First-principles data

When V3O4F2 [Pmn21] is calculated with PBEsol+U, the largest squared electromechanical coupling factor for thickness-shear vibration is 0.4 %, the thin-film piezo coefficient e31f (max.) is 0.35 C/m2 and the maximum energy harvesting figure of merit is 0.5 GPa.
We ran r2SCAN meta-GGA on half-Heusler TiNiSn [F-43m] and found that its largest squared electromechanical coupling factor for thickness-shear vibration is 3.0 %, its thin-film piezo coefficient e31f (max.) is 0.88 C/m2 and its maximum energy harvesting figure of merit is 3.0 GPa.
We ran r2SCAN meta-GGA on Ti(SO4)2 [R3] and found that its largest squared electromechanical coupling factor for thickness-shear vibration is 1.9 %, its thin-film piezo coefficient e31f (max.) is 0.48 C/m2 and its maximum energy harvesting figure of merit is 1.7 GPa.
We ran r2SCAN+rVV10 and r2SCAN on wurtz-stannite AgCd2GaSe4 and found that its largest squared electromechanical coupling factor for thickness-shear vibration is 2.6 %, its thin-film piezo coefficient e31f (max.) is 0.34 C/m2 and its maximum energy harvesting figure of merit is 1.3 GPa.
When Ba8Bi4O17 [P1] is calculated with r2SCAN meta-GGA, the largest squared electromechanical coupling factor for thickness-shear vibration is 1.2 %, the thin-film piezo coefficient e31f (max.) is 0.45 C/m2 and the maximum energy harvesting figure of merit is 1.0 GPa.
When orthorhombic Cu8GeS6 is calculated with r2SCAN meta-GGA, the largest squared electromechanical coupling factor for thickness-shear vibration is 16.9 %, the thin-film piezo coefficient e31f (max.) is 1.37 C/m2 and the maximum energy harvesting figure of merit is 9.4 GPa.
We ran r2SCAN meta-GGA on half-Heusler TiPtSn [F-43m] and found that its largest squared electromechanical coupling factor for thickness-shear vibration is 1.8 %, its thin-film piezo coefficient e31f (max.) is 0.57 C/m2 and its maximum energy harvesting figure of merit is 1.5 GPa.
When CuAu2PS4 [P1] is calculated with r2SCAN meta-GGA, the largest squared electromechanical coupling factor for thickness-shear vibration is 6.8 %, the thin-film piezo coefficient e31f (max.) is 0.33 C/m2 and the maximum energy harvesting figure of merit is 1.2 GPa.